DFT results

[PET-OMAD-S+D3(BJ) (machine-learned potential)] trigonal CaAg2Se2 (space group P-3m1) (remark: without LO-TO splitting): ω_max(Γ) = 204 1/cm
[r²SCAN] tetragonal Zr2Ir (space group I4/mcm): minimum optical phonon frequency ω_min at the Γ point (imaginary modes negative) = 83.93 1/cm
[PBEsol] rhombohedral Zn2ScGa3O8 (space group R-3m): volume = 10.7 A^3/atom
[r2SCAN+D3(BJ)] orthorhombic CuSiSO2 (space group Pmc2_1) (remark: doubtful: the k-mesh, or the interpolation on it, may be too coarse): largest local spin magnetic moment μ_spin = 0.273 Bohr magnetons
[r²SCAN] MgHg2ZnTe4 (space group P-4m2): CBM effective mass = 0.07 mₑ
[PBEsol] rhombohedral SrMgAgZn (space group R3m) (remark: without LO-TO splitting): ω_max(Γ) = 271 1/cm
[HSE06] tetragonal PbGeTe4 (space group I422) (remark: without LO-TO splitting): ω_max(Γ) = 185 1/cm
[HSE06] tetragonal CdZnTe2 (space group P-4m2): D_calc = 5.604 g/cc, mean NN distance = 2.735 Å, lattice parameter along the a axis = 4.481 Å, c = 12.78 Å, average nearest-neighbor distance at the 4-coordinate Cd site = 2.822 Å